Al(CH2CHCH2)(C2H5)2 on Al/Ir-terminated IrAl(110) by rev-vdW-DF2 -> shortest bond from adsorbate Al to surface Ir 2.53 Å, shortest bond from adsorbate Al to surface Al 2.62 Å, shortest bond from adsorbate C to surface Ir 2.20 Å, shortest bond from adsorbate C to surface Al 2.46 Å, longest Al-C bond length within the adsorbate 2.40 Å, longest C-C bond length within the adsorbate 1.54 Å